crystal & case & functional & remark & log10 γ (reaction probability per gas-phase collision with the surface, no blocking by the layer, 300 °C) \\
\hline
the reaction HCOOH* → HCOO* + H* on Mo(110) precovered with 2.7 N(CH3)2 per nm² & 1.12 nm² cell & harmonic transition-state theory on r²SCAN+rVV10//rev-vdW-DF2 & the same calculation in rev-vdW-DF2 missed its lab check on clean surfaces' barriers; any barrier to entering the layer is left out & 0.0 \\